Computed values

Ta_2 cluster supported on a MoSe2 monolayer, lowest-energy geometry found, no chemical reaction with the support by GGA-PBEsol (remark: the same calculation in r2SCAN+rVV10 missed its lab check; rests on an intact structure that is metastable against reacting with the surface; the flat form isn't level) -> island binding energy per atom with respect to well-separated adatoms (> 0 if bound) 1.30 eV, E_(N−1) + E_1 − E_N (adsorbed clusters and isolated adatom) 2.61 eV, excess energy per atom relative to the bulk metal 4.79 eV, cluster binding energy per atom with respect to atoms in vacuum (> 0 if bound) 4.15 eV
cluster of 6 silver atoms on the otherwise adsorbate-free (110) face of rutile TiO2, lowest-energy geometry found, no chemical reaction with the support by HSE06+D3(BJ)//r²SCAN+rVV10 (remark: the same calculation in r2SCAN+rVV10 missed its lab check; the program warned about an electronic state; depends on the slab's thickness) -> island binding energy per atom with respect to well-separated adatoms (> 0 if bound) 1.18 eV, cluster binding energy per atom with respect to atoms in vacuum (> 0 if bound) 1.88 eV, dissociation energy into adsorbed 4-atom and 2-atom clusters 0.98 eV
a 6-atom Re cluster on Pt(111), lowest form found, unreacted with the surface by RPBE (remark: the same calculation in r2SCAN+rVV10 missed its lab check) -> island binding energy per atom with respect to well-separated adatoms (> 0 if bound) 1.12 eV, E_(N−1) + E_1 − E_N (adsorbed clusters and isolated adatom) 1.21 eV, excess energy per atom relative to the bulk metal 1.41 eV, cluster binding energy per atom with respect to atoms in vacuum (> 0 if bound) 5.64 eV, dissociation energy into adsorbed 4-atom and 2-atom clusters 2.09 eV, dissociation energy into adsorbed 3-atom and 3-atom clusters 2.24 eV
Mg5 cluster on Ti(0001), lowest-energy geometry found, no chemical reaction with the support by RPBE (remark: the same calculation in r2SCAN+rVV10 missed its lab check; a larger cell may hold a lower, longer shape; the slab's magnetism may be an artefact) -> island binding energy per atom with respect to well-separated adatoms (> 0 if bound) -0.02 eV, E_(N−1) + E_1 − E_N (adsorbed clusters and isolated adatom) -0.05 eV, excess energy per atom relative to the bulk metal -0.28 eV, cluster binding energy per atom with respect to atoms in vacuum (> 0 if bound) 1.62 eV, dissociation energy into adsorbed 3-atom and 2-atom clusters -0.01 eV
zinc cluster (n = 6) on a bare theta-phase TaN(0001) substrate with an tantalum-terminated surface, lowest-energy geometry found, no chemical reaction with the support by GGA-PBEsol (remark: the same calculation in r2SCAN+rVV10 missed its lab check; a larger cell may hold a lower, longer shape) -> island binding energy per atom with respect to well-separated adatoms (> 0 if bound) 0.07 eV, E_(N−1) + E_1 − E_N (adsorbed clusters and isolated adatom) 0.15 eV, excess energy per atom relative to the bulk metal -0.55 eV, cluster binding energy per atom with respect to atoms in vacuum (> 0 if bound) 2.13 eV, dissociation energy into adsorbed 4-atom and 2-atom clusters 0.43 eV, dissociation energy into adsorbed 3-atom and 3-atom clusters 0.43 eV
Re3 cluster on Co(0001), lowest-energy geometry found, no chemical reaction with the support by r²SCAN+rVV10 (remark: this method missed its lab check) -> island binding energy per atom with respect to well-separated adatoms (> 0 if bound) 1.29 eV, E_(N−1) + E_1 − E_N (adsorbed clusters and isolated adatom) 2.27 eV, excess energy per atom relative to the bulk metal 2.36 eV, cluster binding energy per atom with respect to atoms in vacuum (> 0 if bound) 5.60 eV
Al_2/GaN(10-10) (clean surface), lowest-energy geometry found, no chemical reaction with the support by GGA-PBEsol (remark: the same calculation in r2SCAN+rVV10 missed its lab check; the intact adatom is only metastable) -> island binding energy per atom with respect to well-separated adatoms (> 0 if bound) 0.40 eV, E_(N−1) + E_1 − E_N (adsorbed clusters and isolated adatom) 0.81 eV
6-atom Mg cluster on H-terminated Ru(0001), H in fcc sites at full monolayer coverage, lowest-energy geometry found, no chemical reaction with the support by RPBE (remark: the same calculation in r2SCAN+rVV10 missed its lab check) -> island binding energy per atom with respect to well-separated adatoms (> 0 if bound) 0.28 eV, E_(N−1) + E_1 − E_N (adsorbed clusters and isolated adatom) 0.43 eV, excess energy per atom relative to the bulk metal 0.16 eV, cluster binding energy per atom with respect to atoms in vacuum (> 0 if bound) 1.18 eV, dissociation energy into adsorbed 4-atom and 2-atom clusters 0.48 eV, dissociation energy into adsorbed 3-atom and 3-atom clusters 0.07 eV
Ni_3 cluster supported on a MoTe2 monolayer, lowest-energy geometry found, no chemical reaction with the support by r²SCAN+rVV10 (remark: this method missed its lab check; an atom lies within the surface; includes the cost of raising sunken adatoms to the surface; rests on an intact structure that is metastable against reacting with the surface; the flat form isn't level) -> island binding energy per atom with respect to well-separated adatoms (> 0 if bound) -0.20 eV, E_(N−1) + E_1 − E_N (adsorbed clusters and isolated adatom) 0.15 eV
Mo_3 cluster on W(110) with a 1/2 ML (2×1) O overlayer in threefold hollows, best structure found, including reacted configurations by RPBE (remark: the same calculation in r2SCAN+rVV10 missed its lab check; it reacts with the surface, and a lower structure may well be missing) -> island binding energy per atom with respect to well-separated adatoms (> 0 if bound) 1.11 eV
In_2 cluster on TiN(111) with F at 100% of the next-layer N sites, lowest-energy geometry found, no chemical reaction with the support by r²SCAN+rVV10 (remark: this method missed its lab check; an idealized termination) -> island binding energy per atom with respect to well-separated adatoms (> 0 if bound) 0.16 eV, E_(N−1) + E_1 − E_N (adsorbed clusters and isolated adatom) 0.32 eV, cluster binding energy per atom with respect to atoms in vacuum (> 0 if bound) 1.07 eV
Mg_2/InP(110) (clean surface), lowest-energy geometry found, no chemical reaction with the support by GGA-PBEsol (remark: the same calculation in r2SCAN+rVV10 missed its lab check; the intact adatom is only metastable; the flat form isn't level) -> island binding energy per atom with respect to well-separated adatoms (> 0 if bound) -0.23 eV, E_(N−1) + E_1 − E_N (adsorbed clusters and isolated adatom) -0.45 eV
a 5-atom Ti cluster on β-Si3N4(10-10) with 4.5 NH2 and 4.5 NH per nm², lowest form found, unreacted with the surface by GGA-PBEsol (remark: the same calculation in r2SCAN+rVV10 missed its lab check; may include a change of the surface itself; a much lower form may have been missed; rests on an intact structure that is metastable against reacting with the surface; a cluster reacted with the surface in this method; the flat form isn't level) -> island binding energy per atom with respect to well-separated adatoms (> 0 if bound) 2.01 eV, E_(N−1) + E_1 − E_N (adsorbed clusters and isolated adatom) 2.51 eV, excess energy per atom relative to the bulk metal 1.98 eV, cluster binding energy per atom with respect to atoms in vacuum (> 0 if bound) 3.84 eV, dissociation energy into adsorbed 3-atom and 2-atom clusters 2.46 eV
a 6-atom Ir cluster on hydroxylated α-Al2O3(0001), with 15.3 bridging OH per nm², lowest form found, unreacted with the surface by HSE06+D3(BJ)//r²SCAN+rVV10 (remark: the same calculation in r2SCAN+rVV10 missed its lab check; the intact adatom is only metastable) -> island binding energy per atom with respect to well-separated adatoms (> 0 if bound) 2.59 eV
a 5-atom Sb cluster on Ir(111), lowest form found, unreacted with the surface by RPBE (remark: the same calculation in r2SCAN+rVV10 missed its lab check) -> island binding energy per atom with respect to well-separated adatoms (> 0 if bound) -0.18 eV, E_(N−1) + E_1 − E_N (adsorbed clusters and isolated adatom) -0.32 eV, cluster binding energy per atom with respect to atoms in vacuum (> 0 if bound) 3.80 eV, dissociation energy into adsorbed 3-atom and 2-atom clusters -0.55 eV
Mg_2 on unpassivated Si(100) p(2×2) (buckled-dimer reconstruction), lowest-energy geometry found, no chemical reaction with the support by HSE06+D3(BJ)//r²SCAN+rVV10 (remark: the same calculation in r2SCAN+rVV10 missed its lab check; may include a change of the surface itself) -> island binding energy per atom with respect to well-separated adatoms (> 0 if bound) -0.07 eV, E_(N−1) + E_1 − E_N (adsorbed clusters and isolated adatom) -0.14 eV
adsorbed Sb6 cluster on the basal plane of monolayer 1T-SnS2, lowest-energy geometry found, no chemical reaction with the support by HSE06+D3(BJ)//r²SCAN+rVV10 (remark: the same calculation in r2SCAN+rVV10 missed its lab check) -> island binding energy per atom with respect to well-separated adatoms (> 0 if bound) 1.64 eV, cluster binding energy per atom with respect to atoms in vacuum (> 0 if bound) 2.49 eV, dissociation energy into adsorbed 4-atom and 2-atom clusters 1.63 eV
Fe_4/SiO2(101) (α-cristobalite, 2.4 OSiMe3 nm⁻², 2.4 OH nm⁻²), lowest-energy geometry found, no chemical reaction with the support by HSE06+D3(BJ)//r²SCAN+rVV10 (remark: the same calculation in r2SCAN+rVV10 missed its lab check; may include a change of the surface itself; an atom lies within the surface; rests on an intact structure that is metastable against reacting with the surface) -> island binding energy per atom with respect to well-separated adatoms (> 0 if bound) 0.88 eV, cluster binding energy per atom with respect to atoms in vacuum (> 0 if bound) 1.42 eV, dissociation energy into adsorbed 2-atom and 2-atom clusters 2.46 eV
Ta_4/NiAl(110) (clean surface), lowest-energy geometry found, no chemical reaction with the support by r²SCAN+rVV10 (remark: this method missed its lab check) -> island binding energy per atom with respect to well-separated adatoms (> 0 if bound) 1.19 eV, E_(N−1) + E_1 − E_N (adsorbed clusters and isolated adatom) 1.89 eV, excess energy per atom relative to the bulk metal 1.81 eV, cluster binding energy per atom with respect to atoms in vacuum (> 0 if bound) 6.49 eV, dissociation energy into adsorbed 2-atom and 2-atom clusters 3.19 eV
supported 5-atom Pt cluster on hydroxylated m-HfO2(-111) bearing 2.3 terminal and 2.3 bridging OH groups per square nanometre, lowest-energy geometry found, no chemical reaction with the support by r²SCAN+rVV10 (remark: this method missed its lab check) -> island binding energy per atom with respect to well-separated adatoms (> 0 if bound) 0.45 eV, E_(N−1) + E_1 − E_N (adsorbed clusters and isolated adatom) 0.56 eV, excess energy per atom relative to the bulk metal 1.78 eV, cluster binding energy per atom with respect to atoms in vacuum (> 0 if bound) 4.33 eV
adsorbed Sb6 cluster on the basal plane of monolayer 1T-HfS2, lowest-energy geometry found, no chemical reaction with the support by HSE06+D3(BJ)//r²SCAN+rVV10 (remark: the same calculation in r2SCAN+rVV10 missed its lab check) -> island binding energy per atom with respect to well-separated adatoms (> 0 if bound) 1.77 eV, cluster binding energy per atom with respect to atoms in vacuum (> 0 if bound) 2.51 eV, dissociation energy into adsorbed 4-atom and 2-atom clusters 1.51 eV
Ti_2 supported on bare W2N(001) with the tetragonal β-Mo2N structure, lowest-energy geometry found, no chemical reaction with the support by GGA-PBEsol (remark: the same calculation in r2SCAN+rVV10 missed its lab check; the intact adatom is only metastable; rests on an intact structure that is metastable against reacting with the surface; the surface is metastable, as it has a lower form) -> island binding energy per atom with respect to well-separated adatoms (> 0 if bound) 0.17 eV, E_(N−1) + E_1 − E_N (adsorbed clusters and isolated adatom) 0.34 eV
a 3-atom Mg cluster on bare MgO(100), lowest form found, unreacted with the surface by rev-vdW-DF2 (remark: the same calculation in r2SCAN+rVV10 missed its lab check) -> island binding energy per atom with respect to well-separated adatoms (> 0 if bound) 0.08 eV, E_(N−1) + E_1 − E_N (adsorbed clusters and isolated adatom) 0.24 eV, excess energy per atom relative to the bulk metal 0.93 eV, cluster binding energy per atom with respect to atoms in vacuum (> 0 if bound) 0.44 eV
Pd_5/RuO2(110) (clean surface), lowest-energy geometry found, no chemical reaction with the support by RPBE (remark: the same calculation in r2SCAN+rVV10 missed its lab check; the slab's magnetism may be an artefact) -> island binding energy per atom with respect to well-separated adatoms (> 0 if bound) 0.67 eV, E_(N−1) + E_1 − E_N (adsorbed clusters and isolated adatom) 1.29 eV, cluster binding energy per atom with respect to atoms in vacuum (> 0 if bound) 2.29 eV, dissociation energy into adsorbed 3-atom and 2-atom clusters 1.87 eV
a 4-atom Mg cluster on monolayer 1T-PtSe2, lowest form found, unreacted with the surface by GGA-PBEsol (remark: the same calculation in r2SCAN+rVV10 missed its lab check; rests on an intact structure that is metastable against reacting with the surface; the flat form isn't level) -> island binding energy per atom with respect to well-separated adatoms (> 0 if bound) 0.14 eV, E_(N−1) + E_1 − E_N (adsorbed clusters and isolated adatom) 0.27 eV, excess energy per atom relative to the bulk metal 0.62 eV, cluster binding energy per atom with respect to atoms in vacuum (> 0 if bound) 1.10 eV, dissociation energy into adsorbed 2-atom and 2-atom clusters 0.57 eV
Mn4 cluster adsorbed on the bare WC(0001) surface with W termination, lowest-energy geometry found, no chemical reaction with the support by r²SCAN+rVV10 (remark: this method missed its lab check) -> island binding energy per atom with respect to well-separated adatoms (> 0 if bound) 0.28 eV, E_(N−1) + E_1 − E_N (adsorbed clusters and isolated adatom) 0.28 eV, cluster binding energy per atom with respect to atoms in vacuum (> 0 if bound) 3.34 eV, dissociation energy into adsorbed 2-atom and 2-atom clusters 0.80 eV